First-principles data

Calculations on rock-salt cesium fluoride [#225] with PBE+D3(BJ) yield a reciprocal of the direction-averaged inverse hole effective mass of 2.046 m₀. Calculations on ordered Ge₁.₅Si₁.₅N₄ [#5] with PET-OMat-S (machine-learned potential) yield a V/N of 10.7 Å³ per atom.